amorphous SiO2 with 4.1 OH per 100 Å² of surface, reaction [C2H3O2]* + Hf(MeCp)2Me2 → Me* + [C2H3O2]Hf(MeCp)2Me (Hf(MeCp)2Me2 = dimethylbis(methylcyclopentadienyl)hafnium) at a full inhibitor layer of acetic acid (bound by AcOH + OH* → C2H3O2* + H2O; 3.4 per nm²), less one molecule per cell,, surface cell area 1.45 nm², p = 10 Pa by transition-state theory on ωB97M-V//r²SCAN+rVV10 (remark: not checked against measurements; from a constrained structure, not a true saddle; one patch of a glass that a learned potential made; the slab has a lower form; with estimated vibrations) => log10(r_net / s⁻¹) per site at 150 °C, competing reactions neglected -9.5, log10(r_net / s⁻¹) per site at 250 °C, competing reactions neglected -8.3, log10(r_net / s⁻¹) per site at 350 °C, competing reactions neglected -7.5